First-principles data

Task: estimate the BEEF-vdW result for Se substituting for P (site 2 of 2) in Cd2Sn2P3Sb (space group C2) (1 in 12) (remark: doubtful).
Answer: substitution energy -0.3 eV